Computed values

At the GGA-PBEsol level, tin atoms randomly occupying rhodium lattice sites in metallic rhodium (space group Fm$\bar{3}$m) (12.0 for every 100 atomic sites of the perfect crystal) shows a typical nearest-neighbour Sn–Sn separation of 3.00 angstrom, a typical nearest-neighbor distance from Sn to Rh of 2.66 angstrom and a typical nearest-neighbour Rh–Rh separation of 2.64 angstrom.